Calculated properties

When DyGaO3 (Pnma) is calculated with r2SCAN+rVV10 (remark: 4f levels left out), the calculated E_gap is 4.76 eV.
When hexagonal Rh6MgAs4 (P-6m2) is calculated with r2SCAN, the modulus of elasticity in shear is 56 GPa and the Young's modulus E is 154 GPa.
When MgZnPtO4 (P4122) (temperature: 300) is calculated with r2SCAN, the lattice thermal conductivity along [001] at room temperature obtained by solving the BTE with r2SCAN force constants is 32.57 W/(m·K).
When a (201)-oriented orthorhombic PbKPS4 surface (Pnma) is calculated with r2SCAN+rVV10, the surface energy is 0.29 J/m².
We ran r2SCAN+DMFT at 600 K with a fixed double counting, paramagnetic, with an assumed rate for phonons on monoclinic Co3MnB4 (Pm) (remark: with mostly assumed scattering) and found that its DMFT resistivity at 600 K is 141 micro-ohm cm.
When cubic BiBa3O (Pm-3m) is calculated with r2SCAN+rVV10, with independent particles, the k_film(193 nm) is 1.27, the optical constant n of the film at a wavelength of 193 nm is 1.06 and the film thickness required to reach an optical density of 3 at 193 nm is 88 nm.
When monoclinic ReMgSr2O6 (C2/m) is calculated with r2SCAN, the net magnetization is 0.10 μB per atom.
We ran Boltzmann transport at a constant relaxation time (r2SCAN's bands fitted to HSE06's, with spin-orbit coupling) on tetragonal TiCu2Cs2Se4 (P42/mcm) and found that its n-type PF_max (600 K, τ = 10 fs) is 8.5 μW/(cm K²), its (S²σ)_max for electron doping along the highest-PF axis (CRTA, τ = 10 fs, T = 600 K) is 11.7 μW/(cm K²), its peak thermoelectric power factor (PF) for holes at 600 K with a constant relaxation time of 10 fs is 23.8 μW/(cm K²), its p-type PF_max (best axis, 600 K, τ = 10 fs) is 27.0 μW/(cm K²), its m*_cond (n-type, n = 10²¹ cm⁻³, T = 600 K) is 1.98 mₑ and its S (n-type, 10²¹ cm⁻³, 600 K, constant τ) is -52.7 μV/K.
When monoclinic Pd5Te2 (C2/m) is calculated with r2SCAN, the spectral bandwidth of optical hyperbolicity is 0.00 eV, the chroma √(a*² + b*²) is 4, the L* value is 75, the red–green coordinate a* is 3, the CIE b* is 2 and the minimum plasma energy over polarizations is 3.15 eV.
When Ba3InN (P4/mbm) is calculated with r2SCAN, the maximum local magnetic moment is 0.62 μB, the magnetisation μ0M is 0.00 T, the magnitude of the spin polarisation of the Fermi-level density of states is 0.00 % and the lowest energy among non-FM spin configurations, referenced to FM is -26 meV per magnetic atom.
We ran r2SCAN on hexagonal Ga3Co2Th (P6/mmm) and found that its heat of formation is -0.38 eV atom⁻¹.
Experiment gives Pb3Ba (R-3m) a formation enthalpy of -176 kJ/mol. We ran r2SCAN on rhombohedral Pb3Ba (R-3m) and found that its heat of formation is -0.49 eV atom⁻¹.
When tetragonal InZn2AgSe4 (I-42m) (temperature: 300) is calculated with PBEsol, the lattice thermal conductivity along the most conductive direction at room temperature from the Boltzmann transport equation with PBEsol is 3.07 W/(m·K), the κl,avg (300 K, isotopically pure, BTE, PBEsol) is 3.04 W/(m·K), the 4ph share of the total scattering rate of heat-carrying phonons in a PBEsol phonon BTE calculation at room temperature is 23.2 %, the MFP above which phonons contribute half of κL at room temperature from the Boltzmann transport equation with PBEsol is 87.9 nm, the lattice thermal conductivity along the a axis at room temperature from the Boltzmann transport equation with the PBEsol functional is 3.07 W/(m·K) and the κL along b at room temperature (BTE, PBEsol) is 3.07 W/(m·K).
When orthorhombic Pb2CaSrO6 (Pmc21) is calculated with HSE06, the calculated minimum direct energy gap is 1.55 eV.
We ran r2SCAN+U on a (2-21)-oriented triclinic Ni9ZnO10 surface (P-1) and found that its surface energy is 1.10 J/m².
We ran r2SCANh on Cu2MgSiSe4 (Pmn21) and found that its heat of formation is -0.70 eV atom⁻¹.